| crystal | symmetry | method | remark | result |
|---|---|---|---|---|
| Na2CoO3 | Cmc21, #36 | r²SCAN | - | largest altermagnetic splitting 0.11 eV; mean altermagnetic splitting 0.024 eV; lead of the best altermagnetic order over the best other 0.5 meV per magnetic atom |
| K2HfF6 | P-3m1 | HSE | - | energy of formation -3.56 eV per atom |
| Ca2La2InI5 | C2/m, #12 | optB86b-vdW | the crystal is unstable | energy to give off solid I 1.30 eV per I atom |
| Rb2NaScF6 | Fm-3m, #225 | DD-r²SCANH with spin-orbit coupling | - | excess of the least direct gap over the band gap by DD-r2SCANH 0.00 eV |
| MgSO3·5H2O | P1, #1 | r²SCAN | - | volume 8.7 Å³ per atom |
| LiRuF4 | Cmmm, #65 | r²SCAN+rVV10 | - | energy of formation -2.31 eV per atom |
| MnTcO3 | Pnma, #62 | PBEsol+DMFT at 600 K | - | magnetic ions' share of the states at the poorer edge of that gap 70 % |
| K2Ta2WO9 | P4mm, #99 | r²SCAN | - | density 6.93 g/cm³; energy above competing phases 54 meV/atom; cohesive energy 6.38 eV/atom; states at Fermi level 0.02 per eV per atom |
| RbTi2OTe2 | P4/mmm, #123 | r²SCAN+rVV10 | - | shear modulus 33 GPa; Young's modulus 80 GPa |
| (PCl3)(POCl2F) | P-1, #2 | r²SCAN+D4 | - | energy of formation -1.33 eV per atom |
| NaUN2 | P63/mmc | r²SCAN | - | density 7.84 g/cm³; energy above competing phases 18 meV/atom; cohesive energy 5.29 eV/atom |
| Tl2Ge2Se5 | C2/c, #15 | HSEsol | - | energy of formation -0.38 eV per atom |
| TaVCo | Cmcm, #63 | r²SCAN | - | density 11.80 g/cm³; energy above competing phases 12 meV/atom; cohesive energy 5.96 eV/atom; states at Fermi level 1.11 per eV per atom |
| TlLa2MnS5 | I4/mcm, #140 | r²SCAN | - | volume 24.7 Å³ per atom |
| GdMo2SiC | Cmcm, #63 | r²SCAN | - | bulk modulus 176 GPa |
| Li11Co7Mn2O20 | P-1, #2 | r²SCAN+U | - | largest atomic moment 2.56 μB; magnetisation 0.00 T; lead of parallel spins over the best other order -2 meV per magnetic atom |